DFT results

At the DFT (r2SCAN) level, IrAu2Sn4 in #12 (remark: metallic, and in good metals electrons carry most of the heat) shows a K/μ of 2.83, a longitudinal sound velocity of 3.54 km/s, a transverse speed of sound of 1.73 km/s, a mean acoustic wave velocity of 1.95 km/s, a Debye temperature (ΘD) of 205 K and a minimal lattice thermal conductivity (k_min) of 0.49 W/m-K.
At the DFT (r2SCAN) level, SrAu4Si2 in #65 shows a DOS(EF) of 0.37 per eV per atom.
At the DFT (r2SCAN) level, YSc2NiCu2Al3 in #38 shows an interband part of Im ε(ω) at a photon energy of 3 eV of 11 and an interband part of Im ε(ω) at a photon energy of 5 eV of 8.0.
According to DFT (r2SCAN), Mn2GaSe4 in #227 has a ΔHf of -0.77 eV atom⁻¹.
According to DFT (r2SCAN), HfPtIn in #190 has a volume of 19.1 A^3/atom.
At the DFT (r2SCAN) level, Ca2Au4Zn3Al in #115 shows a width of the hyperbolic region of 0.00 eV and an average interband dielectric loss factor ε″ over the 800–2500 nm band of 53.
According to DFT (r2SCAN), CaAl3AmO7 in P21 has a 3p orbital population per Al atom (occupied states) of 0.7, a mean energy of the filled aluminum 3p states measured from the valence band edge of -4.83 eV, a 6d orbital population per Am atom (occupied states) of 1.1, a mean energy of the filled americium 6d states measured from the valence band edge of -4.21 eV, a 5f orbital population per Am atom (occupied states) of 6.2 and a mean energy of the filled americium 5f states measured from the valence band edge of -0.48 eV.
At the DFT (r2SCAN) level, CaNb2Al4 in #139 shows an average net Bader charge per Ca atom of 1.31 e, an average net Bader charge per Nb atom of 0.01 e and an average net Bader charge per Al atom of -0.33 e.
According to r2SCAN+rVV10, PuBrCl in #156 has a ħω_p of 0.61 eV, a vF,rms of 1.00 ×10⁵ m/s, a ρλ of 213 ×10⁻¹⁶ Ω m², a plasma frequency along the direction where it is lowest of 0.29 eV, a largest intraband plasma frequency of 0.71 eV and a ρλ product along the best axis of 155 ×10⁻¹⁶ Ω m².
According to DFT (r2SCAN), Sc4SiPTe2 in #10 has a 450 nm reflectance of 36 %, a 550 nm reflectance of 37 %, a 633 nm reflectance of 42 % and a 650 nm reflectance of 42 %.
According to DFT (r2SCAN), TiCuSiAs in #129 has a ħω_p of 3.22 eV, a vF,rms of 5.00 ×10⁵ m/s, a ρλ of 24.8 ×10⁻¹⁶ Ω m², a plasma frequency along the direction where it is lowest of 2.11 eV, a largest intraband plasma frequency of 3.65 eV and a ρλ product along the best axis of 20.4 ×10⁻¹⁶ Ω m².
According to DFT (r2SCAN), Cs3Ag2F9 in P-3m1 has a ΔHf of -2.05 eV atom⁻¹.
According to DFT (r2SCAN), YGe in I41/amd has a magnetization of 0.042 T and a P(EF) of 21 %.
At the DFT (r2SCAN) level, Sr3Ag4Ge4 in #71 shows a volume of 23.9 A^3/atom.
At the r2SCAN+rVV10 level, Na2AuAsI6 in #146 shows an electric field gradient (EFG) Vzz at arsenic nuclei of -0.82 ×10²¹ V/m², an As-site field-gradient asymmetry parameter of 0.00, a size of the As NMR quadrupolar coupling CQ of 6.15 MHz and a highest As NQR frequency of 3.08 MHz.
At the DFT (r2SCAN) level, AgAlF5 in Immm shows a nearest-neighbour Al–F distance of 1.80 Å and a nearest-neighbour Ag–F distance of 2.04 Å.
According to DFT (r2SCAN), ScAg2Zn in I-4m2 has a 450 nm reflectance of 43 %, a 550 nm reflectance of 53 %, a 633 nm reflectance of 59 % and a 650 nm reflectance of 60 %.
At the DFT (r2SCAN) level, Sr2AlSi in #11 shows an interband part of Im ε(ω) at a photon energy of 0.5 eV of 3.9, an interband part of Im ε(ω) at a photon energy of 0.75 eV of 8.2, an interband part of Im ε(ω) at a photon energy of 1 eV of 9.7, an interband part of Im ε(ω) at a photon energy of 1.25 eV of 10, an interband part of Im ε(ω) at a photon energy of 1.5 eV of 13 and an interband part of Im ε(ω) at a photon energy of 2 eV of 13.
According to DFT (r2SCAN), TiFeCuGa in F-43m has a spectral position of the reflectivity minimum of 620 nm and a dip reflectance of 44 %.
At the r2SCAN+rVV10 level, C4H4N4O in #14 shows a ΔHf of 0.14 eV atom⁻¹.
According to r2SCAN shifted to the HSE06 gap, Na3Ho3HfS8 in #166 has a n∞ of 2.27, an ε∞ of 5.14, an index of refraction n for 589 nm light of 2.39, a long-wavelength birefringence of 0.165, a double refraction for 589 nm light of 0.212 and a νd of 13.
According to DFT (r2SCAN), MnNiZn2 in #225 has a 3d orbital population per Mn atom (occupied states) of 5.8, a band center ε_3d − EF of occupied Mn states of -3.08 eV, a 3d orbital population per Ni atom (occupied states) of 9.0, a band center ε_3d − EF of occupied Ni states of -1.79 eV, a 3d orbital population per Zn atom (occupied states) of 10 and a band center ε_3d − EF of occupied Zn states of -7.53 eV.
According to DFT (r2SCAN), Sc4Ga2O in I4/mmm has an elastic stiffness constant C11 of 204 GPa, an elastic stiffness constant C12 of 52.5 GPa, an elastic stiffness constant C13 of 43.1 GPa, an elastic stiffness constant C33 of 166 GPa, an elastic stiffness constant C44 of 44.2 GPa and an elastic stiffness constant C66 of 77.5 GPa.
According to DFT (r2SCAN), LaWBO6 in #4 has a ΔHf of -2.91 eV atom⁻¹.
At the DFT (r2SCAN) level, the 121Sb Mössbauer spectrum of Mg8Sb in I4/mmm shows an isomer shift at Sb nuclei (InSb standard) of -1.05 mm/s, a quadrupole coupling eQV_zz at the Sb site of 2.96 mm/s, an electric field gradient (EFG) Vzz at antimony nuclei of -6.76 ×10²¹ V/m² and a Sb-site field-gradient asymmetry parameter of 0.00.
According to DFT (r2SCAN), Zr6ZnAs2 in #189 (remark: metallic, and in good metals electrons carry most of the heat) has a K/μ of 1.76, a longitudinal sound velocity of 5.58 km/s, a transverse speed of sound of 3.17 km/s, a mean acoustic wave velocity of 3.53 km/s, a Debye temperature (ΘD) of 386 K and a minimal lattice thermal conductivity (k_min) of 0.90 W/m-K.
According to r2SCAN shifted to the HSE06 gap, triclinic KGdMo2O8 has a RI at 589 nm (vibration direction 25° from b) of 2.04, a 589 nm refractive index along an indicatrix axis inclined at 53° to a of 2.07 and a 589 nm refractive index along an indicatrix axis inclined at 38° to a of 2.09.
At the DFT (r2SCAN) level, TiMn6Al6 in #44 shows an elastic stiffness constant C11 of 259 GPa, an elastic stiffness constant C12 of 24.1 GPa, an elastic stiffness constant C13 of 24.2 GPa, an elastic stiffness constant C22 of 212 GPa, an elastic stiffness constant C23 of 51.3 GPa and an elastic stiffness constant C33 of 194 GPa.
According to DFT (r2SCAN), L12-ordered CoNi3 has a logarithmic volume derivative of the magnetic moment of 0.46 and a bulk modulus under hydrostatic loading of 214 GPa.
At the r2SCAN+U shifted to the HSE06 gap level, Mn(PO4)F in #2 shows a calculated excess of the optical onset over the energy gap of 0.16 eV, a photon energy at which the direct absorption coefficient reaches 10 μm⁻¹ of 2.70 eV, an α_direct at λ = 589 nm of 1.6 per μm and an ideal solar cell efficiency for a 0.5 μm thick absorber with direct absorption only of 19.1 %.
According to DFT (r2SCAN), Y3Au4In7 in #12 has a 4d orbital population per Y atom (occupied states) of 2.0, a band center ε_4d − EF of occupied Y states of -2.29 eV, a 5d orbital population per Au atom (occupied states) of 9.5, a band center ε_5d − EF of occupied Au states of -5.22 eV, a 5s orbital population per In atom (occupied states) of 1.1 and a band center ε_5s − EF of occupied In states of -6.05 eV.
According to DFT (r2SCAN), RbCu(BF4)2 in #148 has a ΔHf of -2.81 eV atom⁻¹.